Calculated properties

| Compound | Symmetry | Case | Theory | Remark | Result |
|---|---|---|---|---|---|
| beta-Ga2O3 | C2/m | Be on Ga's site next to Ge on Ga's site, charge 0, on the Ga site with 4 O at 1.84 to 1.87 Å, atom: Be with 4 O at 1.64 to 1.78 Å, part of the defect | HSE06 ΔSCF on r2SCAN geometries | such values missed their lab check, which had only other elements | core-level Be 1s binding-energy shift (relative to Be on Ga's site at charge -1) 0.58 eV |
| c-BN | - | N vacancy paired with a substitutional Be impurity at the B site, charge 0, atom: Be with 3 N at 1.63 Å, part of the defect | r2SCAN ΔSCF | such values missed their lab check, which had only other elements | core-level Be 1s binding-energy shift (relative to Be on B's site at charge -1) 1.35 eV |